According to transition-state theory on r2SCAN+rVV10, the ligand transfer F* + ZrCl4 → Cl* + ZrFCl3, which hands Cl to a top La atom (originally bonded to 9 F) on LaF3(0001) surface (cell area 1.33 nm²) (remark: this method missed its lab check on barriers; a higher saddle may lie on the way; a lower path may exist; the products lie above the transition state) has a log10(k/s⁻¹) from the adsorbed state at 150 °C of 5.4, a log10(k/s⁻¹) from the adsorbed state at 250 °C of 6.8 and a log10(k/s⁻¹) from the adsorbed state at 350 °C of 7.7.
According to transition-state theory on HSE06-D3(BJ)//r2SCAN+rVV10, the reaction O-H* + O-Ti(C5H5)(NMe2)2* → (O)2Ti(C5H5)(NMe2)* + HNMe2 (later ligand exchange; following O-H* + TiCp(NMe2)3 → O-Ti(C5H5)(NMe2)2* + HNMe2; the grafted Ti is bonded to one O of the surface) on a-SiO2 slab with a surface OH concentration of 4.1 per nm² (simulation cell of area 1.45 nm²) (remark: r2SCAN+rVV10 missed its lab check on barriers; one patch of a glass that a learned potential made) has a log₁₀(k/s⁻¹) for barrier crossing at 100 °C of 9.2, a log₁₀(k/s⁻¹) for barrier crossing at 200 °C of 9.9, a log₁₀(k/s⁻¹) for barrier crossing at 300 °C of 10.4 and a log₁₀(k/s⁻¹) for barrier crossing at 400 °C of 10.7.
According to transition-state theory on HSE06-D3(BJ)//r2SCAN+rVV10 with a CCSD(T) cluster correction, the etch step (*Ge)GeH2F → *GeH + GeHF(g) (GeHF leaving) on Ge(111) with a monolayer of H (one on each outermost Ge atom) (in-plane cell area of 1.25 nm²) (remark: r2SCAN+rVV10 missed its lab check on barriers) has a log10(k/s⁻¹) for barrier crossing at 25 °C of -16.8, a log10(k/s⁻¹) for barrier crossing at 250 °C of -4.0 and a log10(k/s⁻¹) for barrier crossing at 600 °C of 2.8.
At the transition-state theory on HSE06-D3(BJ)//r2SCAN+rVV10 level, the ligand transfer O* + MoF6 → O-MoF5* + F*, which hands F to a top Al atom (originally bonded to 3 O) on bare a-Al2O3 slab (cell area 1.11 nm²) (remark: not checked against measurements; a higher saddle may lie on the way; a ligand has nearly transferred in the adsorbed state; one patch of a glass that a learned potential made) shows a log10(k/s⁻¹) from the adsorbed state at 150 °C of 11.8 and a log10(k/s⁻¹) from the adsorbed state at 250 °C of 12.1.
According to transition-state theory on HSE06-D3(BJ)//r2SCAN+rVV10, the reaction Si4H10(g) → Si2H5* + Si2H5* (dissociative adsorption) at the two atoms of one dimer (bare Si and bare Si) on hydrogen-passivated (2×1) reconstruction of the silicon (001) surface, outside the reaction site (surface supercell of 2.36 nm²) (remark: r2SCAN+rVV10 missed its lab check on barriers; a lower path may exist) has a log10(k/s⁻¹) from the adsorbed state at 800 °C of 10.3 and a log10(k/s⁻¹) from the adsorbed state at 1000 °C of 10.8.
At the transition-state theory on HSE06-D3(BJ)//r2SCAN+rVV10 level, the reaction N-H* + Ni(acac)2 → N-Ni(acac)* + Hacac (first ligand exchange) on (0001) surface of β-Si3N4 covered by 6.0 NH2 and 6.0 NH per nm² (surface supercell of 1.50 nm²) (remark: r2SCAN+rVV10 missed its lab check on barriers; a spin crossing wasn't calculated; the products lie above the transition state) shows a log10(k/s⁻¹) from the adsorbed state at 100 °C of -11.9, a log10(k/s⁻¹) from the adsorbed state at 200 °C of -6.6, a log10(k/s⁻¹) from the adsorbed state at 300 °C of -3.2 and a log10(k/s⁻¹) from the adsorbed state at 400 °C of -0.8.
At the transition-state theory on r2SCAN+rVV10 level, the reaction O-H* + O-AlMe2* → (O)2AlMe* + CH4 (later ligand exchange; following O-H* + AlMe3 → O-AlMe2* + CH4; the grafted Al is bonded to two O and one OH of the surface) on monoclinic HfO2(001) hydroxylated to 7.6 bridging OH/nm² (simulation cell of area 1.06 nm²) (remark: this method missed its lab check on barriers) shows a log₁₀(k/s⁻¹) for barrier crossing at 100 °C of 5.0, a log₁₀(k/s⁻¹) for barrier crossing at 200 °C of 6.7, a log₁₀(k/s⁻¹) for barrier crossing at 300 °C of 7.7 and a log₁₀(k/s⁻¹) for barrier crossing at 400 °C of 8.5.
At the transition-state theory on HSE06-D3(BJ)//r2SCAN+rVV10 level, the reaction Br* + H* → HBr(g) (recombinative desorption) at the two atoms of one dimer (Ge-Br and Sn-H) on otherwise bare Ge(001)-(2×1) (surface supercell of 2.56 nm²) (remark: r2SCAN+rVV10 missed its lab check on barriers; the products lie above the transition state) shows a log10 of the rate constant in s⁻¹ at 300 °C of 0.4, a log10 of the rate constant in s⁻¹ at 400 °C of 2.2 and a log10 of the rate constant in s⁻¹ at 500 °C of 3.6.